r2SCAN+rVV10 predicts that the reaction Ga-O + H2O → Ga-OH + H-O of one molecule with one Ga-O bond in amorphous InGaZnO4 (lowest found in a search over such bonds) (remark: this method missed its lab check on reaction energies; a learned potential made the glass; the search is unsure in glasses with a metal; the attacked bond doesn't fully break) has a ΔEr with respect to the isolated gas molecule and the empty glass host (exothermic if < 0) of -0.90 eV.
DFT-r2SCAN predicts that polar orthorhombic (Pca21) ZrO2 with Sn on 6.25% of the cation sites (clamped to the polar phase's (111) plane at -2% biaxial strain, in its own lowest orientation, one quasi-random Zr30Sn2O64 cell) (remark: not checked against measurements) has a total energy relative to the ferroelectric orthorhombic (Pca2_1) film of -0.4 meV per formula unit.
transition-state theory on RPBE with r2SCAN+rVV10's prefactor predicts that a single Ti adatom at a type-A step edge (square microfacet) of Ag(111) (remark: the same calculation in r2SCAN+rVV10 missed its lab check on barriers; the adatom is metastable, as it's lower once it enters or rearranges the surface; the prefactor is assumed, and may be tenfold off; only a scale, as the barrier is under 3 kT) has an exchange rate per path for step descent at 25 °C of 4.4e+11 s⁻¹, an exchange rate per path for step descent at 100 °C of 5.8e+11 s⁻¹, an exchange rate per path for step descent at 250 °C of 8e+11 s⁻¹ and an exchange rate per path for step descent at 400 °C of 9.5e+11 s⁻¹.
HISS gives V_Ga near the interface of SiO₂ on the polar faces of GaN (in GaN, 6.0 Å from interface 1 (GaN (0001), Ga face, against SiO₂), 4 N neighbours) (remark: one site in one model; the defect moves or rebonds away from this site; the same calculation in HSE06 missed its lab check) an effective Hubbard correlation energy U of the defect at charge +1 of -0.47 eV and an effective Hubbard correlation energy U of the defect at charge 0 of 0.69 eV.
HSE06 on r2SCAN geometries gives a Zn atom (bonded to 4 O; 2.51 Å from the defect) at interstitial H (charge +1; as a hydroxyl; nearest metals Zn at 2.4 Å, Zn at 2.5 Å, In at 2.6 Å, Ga at 2.6 Å and Ga at 2.8 Å) in amorphous indium gallium zinc oxide with an atomic ratio of In:Ga:Zn = 4:1:1 (remark: such values missed their lab check; a learned potential made the glass) a ⁶⁷Zn C_Q of 11.0 MHz.
DFT-r2SCAN gives Ru at a Ni site of the [001] Σ5 (310) symmetric tilt grain boundary in C1 (CaF2-type) NiSi₂ (1 solute atom per 0.92 nm²) (remark: not checked against measurements; the fracture surfaces are metastable; the cut leaves faces that lie above the crystal's plain ones) a free-surface minus interface segregation energy per solute atom (Rice-Wang, negative = embrittling), with the most stable site on either fracture surface of 0.29 eV, a change in work of separation per area, solute in the most favourable surface site on either side of the fracture of 0.05 J m⁻² and an E_seg^FS (substitutional in bulk NiSi₂ → lowest-energy site on either fracture surface, negative = bound) of 0.33 eV.
r2SCAN-D4//ωB97X-D3(BJ) gives MoOCl₄ + CH₃SH → MoO(CH₃S)Cl₃ + HCl (gas-phase protonolysis) (remark: the same calculation in ωB97M-V missed its lab check on activation energies) a 298 K activation enthalpy for the singlet channel measured from the separated-reactant asymptote of -0.4 kJ mol⁻¹.
PBEsol ΔSCF on r2SCAN+rVV10 geometries predicts that a C atom (bonded to 2 H, O and C; C-O 1.41 Å, C-C 1.51 Å; one of 2 alike) of intact adsorbed Si(OEt)4 on adsorbate-free β-Si₃N₄(0001) (adsorbate coverage of 0.67 per nm²) (remark: its lab check passed, but had no case like this; the surface is metastable, as it has a lower form; partly dissociated, with a bond stretched by over 18%) has a C 1s core ionization energy (relative to the vacuum level of the surface with no adsorbate, calibrated using one experimental peak) of 292.44 eV.
r2SCAN ΔSCF on r2SCAN+rVV10 geometries predicts that a surface Zn atom (bonded to 3 O, and to C of the adsorbate; 1.2 Å below the adsorbate-free surface's top heavy atom) beside intact adsorbed acetylacetone (enol) on hydroxylated wurtzite ZnO(0001) with a bridging OH density of 5.6 × 10¹⁴ cm⁻² (adsorbate coverage of 0.92 per nm²) (remark: the slab has an unscreened polarization field; the slab's own field lowers the top's lines by roughly 0.2 eV against the substrate's; its calibration, in a metal, may not carry over; at best metastable, as a reacted form is lower; a bond of the surface opens) has a Zn 2p3/2 core ionization energy (relative to the vacuum level of the surface with no adsorbate, calibrated using one experimental peak) of 1024.35 eV.
r2SCAN+rVV10 gives layered hexagonal ZnO alloyed with Be (8.33% of the cation sublattice), flat layers imposed (εxx = εyy = +3% referred to the wurtzite phase's (0001) plane, one SQS realization, Zn₄₄Be₄O₄₈) (remark: not checked against measurements) a lattice parameter a of 3.274 angstrom and a c-axis lattice parameter of 4.656 angstrom.
optB86b-vdW on r2SCAN geometries gives the point defect Coᵢ in TiSi (Pnma) (remark: not checked against measurements) a Co defect formation energy (reference: elemental bulk Co) of 1.44 eV.
DFT-r2SCAN gives solute K atoms in TaN (P6̄2m) (chemical-potential range limited by precipitation of the pure elements or by vacancies forming spontaneously, without other compounds as competing phases) (remark: this method missed its lab check; may not be converged with the cell's size; this route is in doubt) an activation energy for Ta-vacancy-mediated diffusion at equilibrium under Ta-rich conditions, referenced to the most stable site of 6.99 eV and an equilibrium activation energy Q for diffusion via Ta vacancies in the N-rich limit, measured from its lowest-energy site of 4.30 eV.